{"formula": "K2SrB3CN2", "sg": "C2", "xc": "r²SCAN+rVV10", "magnetic moment [μ_B/atom]": 0.00}
{"formula": "Ba8Ga4HfTiTe2O24", "sg": "C2/m", "xc": "r2SCAN", "magnetic moment [μ_B/atom]": 0.00}
{"formula": "Na6(BO4)(BO3)", "sg": "P-1", "xc": "HSE06", "magnetic moment [μ_B/atom]": 0.00}
{"formula": "LiAs5O12", "sg": "Pm", "xc": "r²SCAN+rVV10", "magnetic moment [μ_B/atom]": 0.00}
{"formula": "Ba3ScPt2Zn2O3", "sg": "P4/mmm", "xc": "r2SCAN", "magnetic moment [μ_B/atom]": 0.00}
{"formula": "CsTlMgSnO4", "sg": "P4/nmm", "xc": "HSE06", "magnetic moment [μ_B/atom]": 0.00}
{"formula": "AcB3O6", "sg": "R-3c", "xc": "r²SCAN+rVV10", "magnetic moment [μ_B/atom]": 0.00}
{"formula": "Li2CO3·H2O", "sg": "P2_1/c", "xc": "r²SCAN+rVV10", "magnetic moment [μ_B/atom]": 0.00}